Computed values

the Hf-Pd-Ni-Al compound Hf₃PdNi₂Al₃ (P6̄2m, #189) was studied in PET-OMat-S (machine-learned potential), where its C44 equals 92.60 GPa, its Poisson's ratio (Voigt–Reuss–Hill average) equals 0.334, its polycrystalline P-wave velocity equals 4.664 km/s, its transverse sound velocity v_t of the polycrystalline aggregate equals 2.331 km/s and its Debye temperature from elastic constants equals 306.8 K. In₂CS (P4̄m2, #115) was studied in PBEsol, where its C44 equals 42.48 GPa, its Poisson's ratio (Voigt–Reuss–Hill average) equals 0.311, its polycrystalline P-wave velocity equals 4.934 km/s, its transverse sound velocity v_t of the polycrystalline aggregate equals 2.582 km/s and its Debye temperature from elastic constants equals 314.5 K.